Simulation summary

## substitutional Hf on an Al site near the amorphous HfO2/amorphous Al2O3 interface, a-Al2O3 side, 5.1 Å from interface 1, site with 5 O nearest neighbors
HSE06 hybrid DFT results
remark: one site in one model; shallow levels aren't counted
stable defect charge from VBM to CBM of amorphous HfO2: 1 e